Simulation summary

HSE06 gives a Zn atom (bonded to 3 O at 1.95 to 2.00 Å; 2.2 Å from the defect's centre; 1.5 Å into the amorphous InGaZn4O7 from the interface) at an O vacancy with added 2 H (charge +4; 0.5 Å into the amorphous InGaZn4O7 from the interface) in a stack of a-HfO2/a-InGaZn4O7 stack (remark: one small model of the interface; includes a wider rearrangement of the stack; an unsure alignment; atoms move off their sites; the passivant doesn't stay bonded at the defect; the defect has rebonded away from its first site) a ground-state intrinsic atomic orbital charge q_IAO of Zn of 1.50 e.